First-principles data

Calculations on GaNaS2 (space group I4/mcm) (ion: Na, by: vacancy, directions: 1) with a learned potential (on structures that it relaxed and DFT didn't) yield a MLIP migration energy for vacancy-mediated Na diffusion along the most favorable pathway of 0.01 eV.
With a learned potential (on structures that it relaxed and DFT didn't), we obtain for orthorhombic perovskite sodium magnesium fluoride (ion: Na, by: vacancy, directions: 1) a MLIP migration energy for vacancy-mediated Na diffusion along the most favorable pathway of 1.21 eV.